Computed values

| compound | case | theory | remark | energy relative to the bulk monoclinic (P21/c) phase and free H2O at 0 K [meV per cation] |
|---|---|---|---|---|
| free-standing (010) slab of nonpolar orthorhombic (Pbcn) ZrO2 with 6 cation layers | indexed on a 5.0 × 5.6 × 5.2 Å cell, with 2 H2O taken up on each face per 26 Å² cell | one-shot HSE06 on r2SCAN+rVV10 orbitals and geometries | not checked against measurements; the Pbcn crystal isn't quite a minimum; it may have no barrier to the lower form; only metastable | 112.5 |
| a free-standing (111) film of 5 cation layers cut from non-polar orthorhombic (Pbcn) Hf0.5Zr0.5O2 | indexed on a 4.9 × 5.7 × 5.2 Å cell, Hf and Zr in alternate planes, with 2 H2O taken up on each face per 48 Å² cell | LDA on r2SCAN+rVV10 geometries | not checked against measurements; it may have no barrier to the lower form; only metastable | 219.5 |